InGaZnO4 (amorphous, low density, 5.53 g/cm³), Zn atom (bonded to 4 O; 2.44 Å from the defect) at an O vacancy holding one H (charge +1; as H on metal; the missing O was bonded to 1 Ga and 2 Zn; nearest metals Ga at 1.7 Å, Zn at 1.8 Å, Zn at 2.4 Å, Zn at 3.3 Å and Zn at 3.4 Å) by DFT-r2SCAN (remark: such values missed their lab check; a learned potential made the glass) -> quadrupole coupling C_Q of ⁶⁷Zn 27.4 MHz, field-gradient asymmetry η 0.41
a-GaZnO (Ga:Zn = 1:1), Zn atom (bonded to 4 O at 1.92 to 2.05 Å) (the lower in coupling of 2 such), non-defective cell, melt-quench realization 1 by HSE06 on r2SCAN geometries (remark: such values missed their lab check; a learned potential made the glass) -> quadrupole coupling C_Q of ⁶⁷Zn -20.4 MHz
amorphous In-Zn oxide (In:Zn = 2:1), Zn atom (bonded to 5 O; 3.93 Å from the defect) at interstitial H (charge -1; as H on metal; nearest metals In at 1.9 Å, In at 2.1 Å, In at 3.6 Å, In at 3.7 Å and In at 3.8 Å) by HSE06 on r2SCAN geometries (remark: such values missed their lab check; a learned potential made the glass; usually not the lowest form at this charge; the sign means little, as η is near 1) -> quadrupole coupling C_Q of ⁶⁷Zn -10.6 MHz
amorphous phase of In-Ga-Zn-O with 4:2:3 cation stoichiometry, Zn atom (bonded to 4 O at 1.91 to 2.13 Å), non-defective cell, melt-quench realization 2 by HSE06 on r2SCAN geometries (remark: such values missed their lab check; a learned potential made the glass) -> quadrupole coupling C_Q of ⁶⁷Zn 32.5 MHz
amorphous In-Ga-Zn oxide (In:Ga:Zn = 2:1:3), Zn atom (bonded to 5 O at 1.94 to 2.24 Å), defect-free, quenched sample 2 by DFT-r2SCAN (remark: such values missed their lab check; a learned potential made the glass; the sign means little, as η is near 1) -> quadrupole coupling C_Q of ⁶⁷Zn 14.6 MHz, field-gradient asymmetry η 0.93
amorphous In-Ga-Zn oxide (In:Ga:Zn = 1:2:1), Zn atom (bonded to 4 O; to 5 O without the defect; 3.05 Å from the defect) at interstitial H (charge -1; as a hydroxyl; nearest metals Ga at 2.4 Å, In at 2.5 Å, Ga at 2.8 Å, Ga at 2.9 Å and In at 3.0 Å) by HSE06 on r2SCAN geometries (remark: such values missed their lab check; a learned potential made the glass; it may ionize in a larger cell; metals trap two of the electrons, and in HSE06 such forms are almost never as stable as charge +1; includes a lasting rearrangement of the glass) -> quadrupole coupling C_Q of ⁶⁷Zn 30.2 MHz
a-InZnO (In:Zn = 1:3), Zn atom (neighbours O at 1.93, 2.00, 2.03 and 2.08 Å; nearest metal Zn at 2.78 Å; 2.78 Å from the defect) at interstitial H (charge +1; as a hydroxyl; nearest metals Zn at 2.3 Å, In at 2.5 Å, Zn at 2.7 Å, Zn at 2.7 Å and Zn at 2.8 Å) by HSE06 on r2SCAN geometries (remark: such values missed their lab check; a learned potential made the glass; includes a lasting rearrangement of the glass) -> quadrupole coupling C_Q of ⁶⁷Zn -23.4 MHz, field-gradient asymmetry η 0.28
amorphous Ga-Zn oxide (Ga:Zn = 1:5), Zn atom (bonded to 4 O; 3.28 Å from the defect) at an O vacancy holding one H (charge +1; as H on metal; the missing O was bonded to 2 Ga and 1 Zn; nearest metals Ga at 1.7 Å, Zn at 1.8 Å, Ga at 3.0 Å, Zn at 3.5 Å and Zn at 3.5 Å) by LAK on r2SCAN geometries (remark: such values missed their lab check; a learned potential made the glass; includes a lasting rearrangement of the glass; the sign means little, as η is near 1) -> quadrupole coupling C_Q of ⁶⁷Zn -9.5 MHz
a-InZnO (In:Zn = 1:2), Zn atom (bonded to 4 O at 1.88 to 2.05 Å), non-defective cell, melt-quench realization 2 by LAK on r2SCAN geometries (remark: such values missed their lab check; a learned potential made the glass) -> quadrupole coupling C_Q of ⁶⁷Zn -26.5 MHz
a-InZnO (In:Zn = 1:5), Zn atom (bonded to 4 O; 3.99 Å from the defect) (the lower in coupling of 2 such) at interstitial H (charge -1; as H on metal; nearest metals Zn at 1.6 Å, Zn at 1.7 Å, Zn at 2.7 Å, Zn at 2.7 Å and Zn at 2.8 Å) by HSE06 on r2SCAN geometries (remark: such values missed their lab check; a learned potential made the glass; usually not the lowest form at this charge) -> quadrupole coupling C_Q of ⁶⁷Zn 20.5 MHz
amorphous phase of In-Ga-Zn-O with 1:1:4 cation stoichiometry, Zn atom (bonded to 4 O; 3.64 Å from the defect) at an O vacancy (charge +2; the missing O was bonded to 2 Ga and 1 Zn; nearest metals Zn at 2.6 Å, Ga at 3.0 Å, Zn at 3.1 Å, Ga at 3.1 Å and In at 3.1 Å) by HSE06 on r2SCAN geometries (remark: such values missed their lab check; a learned potential made the glass; includes a lasting rearrangement of the glass; the sign means little, as η is near 1) -> quadrupole coupling C_Q of ⁶⁷Zn -17.2 MHz
amorphous phase of In-Ga-Zn-O with 2:1:1 cation stoichiometry, Zn atom (bonded to 4 O; 3.98 Å from the defect) at an O vacancy holding one H (charge -1; as H on metal; the missing O was bonded to 3 In and 1 Zn; nearest metals Zn at 1.8 Å, In at 2.2 Å, In at 2.7 Å, In at 2.8 Å and In at 3.4 Å) by HSE06 on r2SCAN geometries (remark: such values missed their lab check; a learned potential made the glass; it may ionize in a larger cell; metals trap two of the electrons, and in HSE06 such forms are almost never as stable as charge +1) -> quadrupole coupling C_Q of ⁶⁷Zn -23.2 MHz
amorphous phase of In-Ga-Zn-O with 1:1:2 cation stoichiometry, Zn atom (bonded to 4 O; 2.44 Å from the defect) at interstitial H (charge -1; as a hydroxyl; nearest metals Zn at 2.4 Å, Zn at 2.4 Å, Zn at 2.5 Å, Ga at 2.8 Å and In at 3.0 Å) by LAK on r2SCAN geometries (remark: such values missed their lab check; a learned potential made the glass; it may ionize in a larger cell; metals trap two of the electrons, and in HSE06 such forms are almost never as stable as charge +1) -> quadrupole coupling C_Q of ⁶⁷Zn 30.1 MHz
amorphous phase of In-Ga-Zn-O with 5:1:3 cation stoichiometry, Zn atom (bonded to 4 O; 3.57 Å from the defect) at interstitial H (charge -1; as H on metal; nearest metals In at 1.8 Å, In at 2.3 Å, In at 2.4 Å, Zn at 2.7 Å and In at 3.4 Å) by LAK on r2SCAN geometries (remark: such values missed their lab check; a learned potential made the glass; usually not the lowest form at this charge; includes a lasting rearrangement of the glass) -> quadrupole coupling C_Q of ⁶⁷Zn 20.2 MHz
a-GaZnO (Ga:Zn = 1:2), Zn atom (bonded to 4 O at 1.98 to 2.01 Å), non-defective cell, melt-quench realization 2 by r2SCAN with semicore states (remark: such values missed their lab check; a learned potential made the glass) -> quadrupole coupling C_Q of ⁶⁷Zn -16.0 MHz
amorphous phase of In-Ga-Zn-O with 5:1:6 cation stoichiometry, Zn atom (bonded to 4 O; to 5 O without the defect; 3.64 Å from the defect) at an O vacancy holding two H (charge 0; as two H on metals; the missing O was bonded to 2 In and 1 Ga; nearest metals Ga at 1.8 Å, In at 2.1 Å, Zn at 3.0 Å, In at 3.2 Å and Zn at 3.4 Å) by DFT-r2SCAN (remark: such values missed their lab check; a learned potential made the glass; includes a lasting rearrangement of the glass) -> quadrupole coupling C_Q of ⁶⁷Zn 18.5 MHz, field-gradient asymmetry η 0.40